[DFT-r2SCAN] monoclinic ZrO2 in P21/c, no. 14, Sr substitutional on Zr (Sr_Zr), charge -2 (remark: such values missed their lab check): O 1s XPS binding energy shift from the pristine host (initial-state approximation, one atom 3.6 Å away from the defect center) = -0.35 eV, O 1s XPS binding energy shift from the pristine host (initial-state approximation, one atom 4.7 Å away from the defect center) = -0.58 eV
[DFT-r2SCAN] baddeleyite-type HfO2, C-H pair (C_O–H_i), charge +3, on the O site with 3 Hf at 2.04 to 2.14 Å (remark: such values missed their lab check): O 1s binding energy shift from the defect-free crystal in the initial-state approximation, for one atom 3.3 Å from the defect centre (lower value of 2 site types at this distance) = 0.54 eV, initial-state ΔE_B(O 1s) w.r.t. perfect crystal (one atom at r = 3.3 Å from defect center, higher-valued of 2 site types at this r) = 0.72 eV, O 1s XPS binding energy shift from the pristine host (initial-state approximation, one atom 4.2 Å away from the defect center) = 0.87 eV, O 1s XPS binding energy shift from the pristine host (initial-state approximation, one atom 4.4 Å away from the defect center) = 0.89 eV